Computed values

[HSE06 hybrid DFT] LaNiIn2Si [Imm2], on the lattice of LaPdIn2Si: density of states within about 0.2 eV of the Fermi energy = 0.214 states/eV per atom
[DFT (PBEsol)] cubic SrIn2O4 [Fd-3m, no. 227] (remark: without LO-TO splitting): ω_max(Γ) = 581 1/cm
[MACE-MPA-0 (machine-learned potential)] CdZn2In2O6 [R3m]: atomic volume = 14 Å3/atom
[DFT (PBEsol)] tetragonal Y4LaAl5 [P4/mmm, no. 123], using the Y4ScAl5 cell parameters: density of states within about 0.2 eV of the Fermi energy = 0.315 states/eV per atom
[TASK] orthorhombic MgCaO2 [Pmmn, no. 59]: theoretical lowest direct bandgap = 6.075 eV
[DFT-LDA] rhombohedral Ni3Si2 [R-3m, no. 166]: density of states within about 0.2 eV of the Fermi energy = 0.531 states/eV per atom
[DFT-LDA] NaScSe2 [R3m]: atomic volume = 22 Å3/atom
[DFT (PBEsol)] rhombohedral AgNa2YCl6 [R3, no. 146]: electron effective mass m* = 0.96 mₑ
[SCAN+rVV10] rhombohedral La2NiGa [R3m, no. 160]: density of states within about 0.2 eV of the Fermi energy = 0.904 states/eV per atom, Fermi-surface average of v_F = 2.904 10⁵ m/s
[HSE06 hybrid DFT] Mg2STe [P3m1], -1% uniaxial strain along [0001]: theoretical band gap = 2.4 eV
[MACE-MPA-0 (machine-learned potential)] cubic ScCdNi4 [F-43m, no. 216], ε = +2% along [001], all other strain components zero: E(ε) − E(0) = 3.386 meV atom⁻¹, uniaxial stress (tension positive) = 3.861 GPa
[DFT (PBEsol)] TmLa2O4I [P4/mmm] (remark: doubtful): density of states within about 0.2 eV of the Fermi energy = 0.772 states/eV per atom
[DFT (PBEsol)] Ba2HFI2 [P-4m2], +0.8% uniaxial strain along [110] (remark: without LO-TO splitting): ω_max(Γ) = 758 1/cm
[HSE12s] tetragonal W2Co6Al3Cu [I4mm, no. 107]: theoretical band gap = 0.0 eV
[HSE06 hybrid DFT] trigonal Mg3Hg3S4Se2 [P3m1, no. 156], using the Cd3Hg3S4Se2 cell parameters: theoretical lowest direct bandgap = 0.800 eV
[r2SCAN meta-GGA] cubic Tl2VF6 [Fm-3m, no. 225], +0.8% uniaxial deformation along [111]: atomic volume = 17 Å3/atom